formula	symmetry	system	theory	remark	result
BaMgAg$_2$Al	I$\bar{4}$m2, tetragonal	-	PET-MAD-S 1.6 (machine-learned potential)	-	min. optical phonon freq. at Γ (imag. as negative) 79.63 cm-1
GaAlPSb	P$\bar{4}$m2, tetragonal	at p = 3 GPa	DFT (r2SCAN)	-	min. optical phonon freq. at Γ (imag. as negative) 55.16 cm-1; direction-averaged lattice contribution to the thermal conductivity at room temperature 27.53 W/(m·K); κ$_L$ perpendicular to c at room temperature 31.56 W/(m·K); c-axis phonon thermal conductivity κ$_{ph}$ at room temperature 19.49 W/(m·K); Tr(κ$_L$)/3 at room temperature with zero isotopic mass variance 28.36 W/(m·K)
Hg2Mg3S5	R3m	-	DFT (r2SCAN)	-	conduction-band effective mass 0.18 m_0
Ag$_2$HgGeTe$_4$	I$\bar{4}$, tetragonal	biaxially strained by +1.5% in the (001) plane, cell otherwise fixed	B1WC	doubtful: the gap is so narrow that the bands may be crossed or inverted	computed lowest direct band-gap energy E$_{dir}$ 0.133 eV
La$_4$O	Pm$\bar{3}$m, cubic	under biaxial strain of -2.4% in the (110) plane	DFT (LDA)	-	min. optical phonon freq. at Γ (imag. as negative) 78.79 cm-1
WTiSe$_3$Te	P3m1, trigonal	under biaxial strain of -4.5% in the (0001) plane	rev-vdW-DF2	-	atomic volume 21.4 Å3/atom
W$_2$CuAl	Pmmm, orthorhombic	-	PET-OMAD-S (machine-learned potential)	-	min. optical phonon freq. at Γ (imag. as negative) -48.39 cm-1
Na$_3$HF$_2$	Immm, orthorhombic	under uniaxial strain of -1.6% in the [001] direction	DFT (r2SCAN)	without LO-TO splitting	highest optical phonon frequency at Γ 840 cm-1
Nb4S3Se5	P3m1	+2.4% uniaxial strain along [1-100]	r²SCAN+D3(BJ)	without LO-TO splitting	highest optical phonon frequency at Γ 364 cm-1
V$_2$IrC	R$\bar{3}$m, rhombohedral	-	DFT (r2SCAN)	-	bulk resistivity at room temperature 25.0 μΩ cm
SrTiPt$_2$Ga	I$\bar{4}$m2, tetragonal	under biaxial strain of -1% in the (001) plane	HISS	-	atomic volume 19.8 Å3/atom
Ca$_3$CdO$_4$	Pm$\bar{3}$m, cubic	-	DFT (r2SCAN)	-	conduction-band effective mass 0.27 m_0